DFT results

## Ca2MgMn2P2O2 [I4/mmm]
r2SCAN results
heat of formation: -1.76 eV atom⁻¹

## YBiIrSe5 [P-1]
r2SCAN+rVV10 results
heat of formation: -0.91 eV atom⁻¹

## L12 trititanium aluminide
r2SCAN results
heat of formation: -0.27 eV atom⁻¹
expt.: Ti3Al (P63/mmc): formation enthalpy -23.5 kcal/mol, or -0.255 eV/atom (298 K)

## In2SnO5 [P-1], without spin polarization
r2SCAN+rVV10 results
heat of formation: -1.85 eV atom⁻¹